Calculated properties

formula, symmetry, case, method, remark, result, observed
(010)-oriented K₂VCl₃F surface, Immm, 7.3 Å thick layer, LDA+U, not the ground state, IP 3.5 eV, -
(100)-oriented Li₂TlMnBr₆ surface, P-1, 10.4 Å thick layer, HSEsol, "doubtful: the cells may differ in a second way, such as a distortion that only some of them made, so their differences needn't come from the stated change", IP 7.4 eV, -
ScCo₂ZnGe₂, P-3m1, "Cd_Zn center, 1 of 6 replaced", MACE-MPA-0 (machine-learned potential), -, substitution energy 1.2 eV, -
CoPdNi₂, R3m, -, PET-OMat-S (machine-learned potential), without LO-TO splitting, top zone-centre optical mode 295 cm^-1, -
Pd₂InGa₂, Cm, -, GGA-PBEsol, -, density of states within about 0.4 eV of the Fermi energy 0.272 states/eV per atom; alloy formation enthalpy from the P-3m1 parent compounds Pd₂In₃ and Pd₂Ga₃ 13.61 meV atom⁻¹, -
Sc₄O, Pm-3m, "V_Sc⁰ center (14-fold site), 35-site supercell", r²SCAN, -, mean outward relaxation of the nearest neighbours around the defect 0.343 Å; largest displacement magnitude among host-lattice atoms 0.423 Å, -
La₃Pt₇Ag₂, C2/m, "V_La⁰ center (16-fold site), 36-atom cell, chemical potentials of the pure elements", HSE, doubtful: it includes the strain energy of another functional's geometry, E_f 2.6 eV, -
IrAsTe, P213, "(001) surface, 9.2 Å film", mBEEF, -, CBM depth below vacuum 4.9 eV, -
NaCaVO₄, Cmcm, "Sn_V center, 1 of 4 replaced", HSE, -, calculated largest energy gap near the Fermi level 4.005 eV; calculated E_LUMO − E_HOMO 0.000 eV; net spin magnetisation per cell 1 Bohr magnetons; largest local magnetic moment (spin contribution) 0.375 Bohr magnetons, -
GdPdSb2, P4/nmm, "(100) surface, 8.8 Å film", GGA-PBEsol, -, mean nearest-neighbor separation 2.802 Å; separation of the film's two opposite outermost atomic planes 7.269 Å; shortest nearest-neighbor distance 2.614 Å, -
(11-20)-oriented Hf₄GaAsN₂ surface, P-6m2, 8.2 Å thick layer, PET-OMAD-S (machine-learned potential), -, surface energy γ 1.8 J m-2, -
ordered Si₀.₅Ge₀.₅, Amm2, "Sb_Si center (next to 3 Ge and 1 Si), +1.5% equibiaxial strain parallel to (10-10), Sb doping level 6.25%", HSE, -, calculated largest energy gap near the Fermi level 0.724 eV; calculated E_LUMO − E_HOMO 0.000 eV, "Si0.5Ge0.5 (alloy, amorphous): optical gap 1.45 eV (film, hydrogenated a-Si,Ge:H, about 50 at.% Ge, glow discharge, Tauc plot)"
Mg2HfPd9, P4/mmm, "Zn substituting for Mg, 1 in 4", BEEF-vdW, -, substitution energy 0.7 eV, -
Cu₄Tl₃InTe₈, C2, -, DFT-LDA, doubtful: it includes the strain energy of another functional's geometry, alloy formation enthalpy from the I-42d parent compounds CuInTe₂ and CuTlTe₂ 0.527 meV atom⁻¹, -
(101)-oriented LaPd₄Sn₂ surface, I4/mcm, 11.7 Å thick layer, GGA-PBEsol, -, work function φ 4.1 eV, -
ZrV₂SnSe₈, C2, "2D form, 2-layer", HSE06+D3(BJ), -, magnetic moment per atom 0.2 μB/atom, -
Cr4AgZnSe8, I-4m2, "I substituting for Se (next to 1 Ag and 3 Cr), 1 in 16", DFT-LDA, -, density of states within about 0.4 eV of the Fermi energy 0.292 states/eV per atom; spin polarization around the Fermi energy 75.73 %; net spin magnetisation per cell 23.04 Bohr magnetons; largest local magnetic moment (spin contribution) 3.314 Bohr magnetons, -
Ca₂Pt₇CuP₃, I-4m2, "V_P⁰ center (5-fold site), 26-site supercell", GGA-PBEsol, doubtful: the cell's symmetry or starting geometry may have kept it from a lower structure, density of states within about 0.4 eV of the Fermi energy 0.527 states/eV per atom, -
(001)-oriented CoTeO₃ surface, Pnma, 7.9 Å thick layer, GGA-PBEsol, not the ground state, CBM depth below vacuum 4.5 eV, -
Sc3Pt7Si4, P-1, "Zr substituting for Sc (16-fold site), 1 in 6", HISS, -, density of states within about 0.4 eV of the Fermi energy 0.295 states/eV per atom, -
TiSn₄S₅Se₅, -, "V_Se⁰ center (site 4 of 5) in a sheet, 30-site supercell", r2SCAN+D3(BJ)-ATM, -, CBM depth below vacuum 5.5 eV, -
SrRu₂GeP, I4mm, "Pd_Ru center, 1 of 10 replaced", HSE, -, density of states within about 0.4 eV of the Fermi energy 0.267 states/eV per atom, -
LaZnGa3, P-1, "neutral Zn vacancy, 30-atom cell", r²SCAN, -, mean outward relaxation of the nearest neighbours around the defect 0.066 Å; largest displacement magnitude among host-lattice atoms 0.267 Å, -
ordered Zr₁.₅Ti₀.₅B, Cm, -, SevenNet-l3i5 (machine-learned potential), -, volume per atom 16 Å3/atom, -